First-principles data

1. BaAu2 (P6/mmm), (0001) surface, ending in half a plane of Au over Ba: DFT (r2SCAN) tensile surface stress τ averaged over in-plane directions -0.1 N/m
2. CrLaSe3 (001) surface (Pnma, no. 62), Se termination above La: DFT (r2SCAN) tensile surface stress τ averaged over in-plane directions 0.3 N/m
3. Fe2TmO4 (01-15) surface (R-3m, no. 166), Fe termination above O, O and Tm: DFT (r2SCAN) tensile surface stress τ averaged over in-plane directions 1.0 N/m
4. Ni (110) surface (Fm-3m, no. 225), a half-occupied layer of Ni termination above Ni: DFT (r2SCAN) tensile surface stress τ averaged over in-plane directions 2.1 N/m
5. C54 TiGe2 (131) surface (Fddd, no. 70), TiGe2 termination above TiGe2: DFT (r2SCAN) tensile surface stress τ averaged over in-plane directions 0.8 N/m
6. Zr6MgN (12-1) surface (P-1, no. 2), Zr termination above MgZr4N: DFT (r2SCAN) tensile surface stress τ averaged over in-plane directions 1.1 N/m
7. Pb4AgO4Cl (110) surface (P4/n, no. 85), Pb termination above O: r2SCAN+rVV10 tensile surface stress τ averaged over in-plane directions -0.1 N/m
8. Al11Cr4 (001) surface (P-1, no. 2), Cr termination above Al: DFT (r2SCAN) tensile surface stress τ averaged over in-plane directions 0.0 N/m
9. CuBaSi (100) surface (P2_13, no. 198), Si termination above Ba: DFT (r2SCAN) tensile surface stress τ averaged over in-plane directions 0.5 N/m
10. PdSeO4 (11-1) surface (C2/c, no. 15), SeO2 termination above O: DFT (r2SCAN) tensile surface stress τ averaged over in-plane directions -0.3 N/m
11. Ba2SnSbSe5 (Cmc21), (100) surface, ending in Ba2SnSbSe5 over Ba2SnSbSe5: r2SCAN+rVV10 tensile surface stress τ averaged over in-plane directions 0.0 N/m
12. galena (PbS) (Fm-3m), (210) surface, ending in half a plane of PbS over PbS: r2SCAN+rVV10 tensile surface stress τ averaged over in-plane directions 0.2 N/m